Computed values

monoclinic nickel tungstate by Boltzmann equation in the hybrid HSE06 → share of the lattice thermal conductivity that is tunnelling between modes at 300 K by the Boltzmann equation in HSE06 3.89 %, mean width of the phonons, as a share of their frequency, at 300 K by the Boltzmann equation in HSE06 1.76 %
RbLiSe [P4/nmm] by Boltzmann equation in the hybrid HSE06 → share of the lattice thermal conductivity that is tunnelling between modes at 300 K by the Boltzmann equation in HSE06 4.91 %, ratio of the best direction's lattice thermal conductivity to the worst's at 300 K by the Boltzmann equation in HSE06 1.92, lattice thermal conductivity in its worst direction at 300 K by the Boltzmann equation in HSE06 1.11 W/(m K), mean width of the phonons, as a share of their frequency, at 300 K by the Boltzmann equation in HSE06 3.46 %, mean lattice thermal conductivity in HSE06 at 300 K 1.79 W/(m K)
Ca2MnTiO6 [#14] by Boltzmann equation in the hybrid HSE06 → share of the lattice thermal conductivity that is tunnelling between modes at 300 K by the Boltzmann equation in HSE06 15.53 %, mean width of the phonons, as a share of their frequency, at 300 K by the Boltzmann equation in HSE06 2.26 %
AgIn2SbTe2 [#119] by Boltzmann equation in the hybrid HSE06 → share of the lattice thermal conductivity that is tunnelling between modes at 300 K by the Boltzmann equation in HSE06 2.14 %, ratio of the best direction's lattice thermal conductivity to the worst's at 300 K by the Boltzmann equation in HSE06 1.64, lattice thermal conductivity in its worst direction at 300 K by the Boltzmann equation in HSE06 2.16 W/(m K), mean width of the phonons, as a share of their frequency, at 300 K by the Boltzmann equation in HSE06 2.99 %, mean lattice thermal conductivity in HSE06 at 300 K 3.07 W/(m K)
Cu2InAlSe4 [#82] by Boltzmann equation in the hybrid HSE06 → share of the lattice thermal conductivity that is tunnelling between modes at 300 K by the Boltzmann equation in HSE06 2.26 %, ratio of the best direction's lattice thermal conductivity to the worst's at 300 K by the Boltzmann equation in HSE06 1.07, lattice thermal conductivity in its worst direction at 300 K by the Boltzmann equation in HSE06 4.79 W/(m K), mean width of the phonons, as a share of their frequency, at 300 K by the Boltzmann equation in HSE06 2.59 %, mean lattice thermal conductivity in HSE06 at 300 K 4.9 W/(m K)
β-silicon nitride [#176] by Boltzmann equation in the hybrid HSE06 → share of the lattice thermal conductivity that is tunnelling between modes at 300 K by the Boltzmann equation in HSE06 0.10 %, ratio of the best direction's lattice thermal conductivity to the worst's at 300 K by the Boltzmann equation in HSE06 2.36, lattice thermal conductivity in its worst direction at 300 K by the Boltzmann equation in HSE06 137.82 W/(m K), mean width of the phonons, as a share of their frequency, at 300 K by the Boltzmann equation in HSE06 0.17 %, mean lattice thermal conductivity in HSE06 at 300 K 200.2 W/(m K) [experimental value: thermal conductivity 30 W/(m K) (ceramic, hot-pressed, average of commercial grades)]
CdIn4Sb4S [#160] by Boltzmann equation in the hybrid HSE06 → share of the lattice thermal conductivity that is tunnelling between modes at 300 K by the Boltzmann equation in HSE06 3.34 %, mean width of the phonons, as a share of their frequency, at 300 K by the Boltzmann equation in HSE06 3.40 %
ScInN2 [#26] by Boltzmann equation in the hybrid HSE06 → share of the lattice thermal conductivity that is tunnelling between modes at 300 K by the Boltzmann equation in HSE06 0.00 %, ratio of the best direction's lattice thermal conductivity to the worst's at 300 K by the Boltzmann equation in HSE06 1.51, lattice thermal conductivity in its worst direction at 300 K by the Boltzmann equation in HSE06 39.38 W/(m K), mean width of the phonons, as a share of their frequency, at 300 K by the Boltzmann equation in HSE06 0.50 %, mean lattice thermal conductivity in HSE06 at 300 K 47.8 W/(m K)